Simulation summary

trigonal PbSiGe2 (space group P3m1), (11-20)-oriented surface, 6.2 Å film; PBEsol; computed electronic band gap: 0.00 eV
rock-salt HfC (space group Fm-3m); PBE; density of states within about 0.4 eV of the Fermi energy: 0.138 states/eV per atom
tetragonal W3MoO12 (space group P4mm), neutral Mo_W center (site 1 of 3), 32-atom cell, from the pure elements; PBEsol (remark: doubtful); defect formation energy: 0.85 eV
hexagonal KTiPBr2 (space group P-6m2), Se_P center, 1 in 7; PBEsol; substitution energy E_sub: -1.39 eV
rhombohedral MgCdSe2 (space group R3m), (11-20)-oriented surface, 8.5 Å film; PBEsol; electron affinity (EA): 4.08 eV
trigonal ScInAlN3 (space group P3m1), neutral V_N center (next to 3 In and 3 Sc), 24-atom cell, from the pure elements; PBE; defect formation energy: 2.49 eV
Ti2Mo3 (space group C2/m), (100) surface, 12.7 Å film; PBEsol; density of states within about 0.2 eV of the Fermi energy: 1.154 states/eV per atom
Y4C4IBr3, 2D sheet; revPBE (remark: doubtful); work function: 4.36 eV